Simulation summary

We ran PET-OMat-S (machine-learned potential) on HfCo2Ag in P4/mmm and found that its Γ-point frequency of the computational cell's topmost phonon branch is 235.8 cm^-1.